First-principles data

[HSE06] V3Mo5 (space group No. 123), W_{V} defect (site 1 of 2), on 1 of 12 sublattice sites: DOS near EF (about ±0.4 eV) = 0.445 states/eV per atom
[vdW-DF3-opt1] Sr3Rh8B6 (space group Fmmm): DOS near EF (about ±0.4 eV) = 0.279 states/eV per atom
[r²SCAN+rVV10] Cd2Sn4Se5S (space group No. 65): DOS near EF (about ±0.4 eV) = 0.087 states/eV per atom, formation energy referenced to the I4/mmm phases of CdSn2S3 and CdSn2Se3 = 3.401 meV per atom
[HSE12s] ScRhSi3 (space group No. 65), Pt_{Rh} defect, doped with 10% platinum: DOS near EF (about ±0.4 eV) = 0.312 states/eV per atom
[r²SCAN+SOC] Ti8Sn (space group No. 139), V_{Ti}^{0} defect (next to 2 Sn and 10 Ti), simulation box of 27 atoms: DOS near EF (about ±0.4 eV) = 1.170 states/eV per atom
[SG4] NbRu6Al5 (space group No. 71): DOS near EF (about ±0.4 eV) = 0.672 states/eV per atom
[r2SCAN] Hf4Mn2Ir4NiPtAl4 (space group I-42m): DOS near EF (about ±0.4 eV) = 0.400 states/eV per atom, formation energy referenced to the P-4m2 phases of Hf2MnIr2NiAl2 and Hf2MnIr2PtAl2 = -0.307 meV per atom
[rev-vdW-DF2] ZrTaSn2S8 (space group No. 10), Sn_{i}^{0} defect, simulation box of 24 atoms: DOS near EF (about ±0.4 eV) = 0.293 states/eV per atom
[PBEsol+SOC] Sc6Fe3Zn3B2C (space group C2/m): DOS near EF (about ±0.4 eV) = 0.687 states/eV per atom, largest atomic spin magnetic moment = 0.615 Bohr magnetons, maximum magnitude of the site-projected orbital moment = 0.011 Bohr magnetons
[PBEsol] Zr2Sb (space group No. 139), V_{Sb}^{0} defect, simulation box of 30 atoms: DOS near EF (about ±0.4 eV) = 0.756 states/eV per atom
[HISS] Ca2Au3InGa4 (space group No. 115): DOS near EF (about ±0.4 eV) = 0.348 states/eV per atom
[PBEsol] Pd2SnTe3Se3 (space group Cm), neutral Te vacancy (5-fold site), 27-atom cell: DOS near EF (about ±0.4 eV) = 0.485 states/eV per atom
[HSE06] Ge5Si3C6 (space group No. 8), P_{Ge} defect (site 4 of 5), on 1 of 15 sublattice sites: DOS near EF (about ±0.4 eV) = 0.122 states/eV per atom
[r²SCAN+SOC] Ta5NbMo6 (space group Immm), neutral Nb-on-Ta antisite (site 2 of 3), 24-atom cell: DOS near EF (about ±0.4 eV) = 0.724 states/eV per atom
[PBEsol] Mg4Pt2InAl (space group P-6m2), Cd substituting for In, 1 in 4: DOS near EF (about ±0.4 eV) = 0.329 states/eV per atom
[HSE06] WAl12 (space group No. 204), Be_{Al} defect, doped with 2.08% beryllium (remark: doubtful): DOS near EF (about ±0.4 eV) = 0.273 states/eV per atom
[PBEsol] HfSi2 (space group No. 15), Nb_{Si} defect (next to 4 Hf and 4 Si), on 1 of 20 sublattice sites: DOS near EF (about ±0.4 eV) = 0.347 states/eV per atom
[MS0] VTa4NbC6 (space group No. 156), Vac_{Ta}^{0} defect (site 1 of 4), simulation box of 48 atoms: DOS near EF (about ±0.4 eV) = 0.326 states/eV per atom
[MS0] LiIrF6 (space group No. 148), Na_{Li} defect, on 1 of 4 sublattice sites (remark: doubtful: the cells may differ in a second way, such as a distortion that only some of them made, so their differences needn't come from the stated change): DOS near EF (about ±0.4 eV) = 0.380 states/eV per atom
[r2SCAN] Sr2NiCu3Si2 (space group No. 156): DOS near EF (about ±0.4 eV) = 0.386 states/eV per atom
[SCAN] PdCuSn (space group No. 139), Cu_{Sn}^{0} defect, simulation box of 30 atoms: DOS near EF (about ±0.4 eV) = 0.389 states/eV per atom
[PBEsol] WMo5Al2 (space group No. 115), Mn_{W} defect, on 1 of 4 sublattice sites: DOS near EF (about ±0.4 eV) = 0.470 states/eV per atom
[r²SCAN+rVV10+SOC] HfTa2MoC4 (space group No. 119), Sn_{Ta} defect (site 1 of 2), doped with 10% tin: DOS near EF (about ±0.4 eV) = 0.319 states/eV per atom
[PBEsol] InGa2 (space group No. 227) (remark: doubtful): DOS near EF (about ±0.4 eV) = 0.472 states/eV per atom